Computed values

ωB97M-V/SMD//B3LYP-D4 with 12 explicit outer waters run on reaction [TaO(OH)3(H2O)2] + C3H7NO3 ⇌ [Ta(C3H6NO3)(OH)4] + 2 H2O in aqueous solution, ligand, in any protonation state: L-serinate (remark: not checked against measurements, and ωB97M-V/SMD's mean absolute error on binding constants is 1.8 log units) finished: log K at 25 °C = 1.5, standard reaction free energy ΔG° at 25 °C = -8.6 kJ mol⁻¹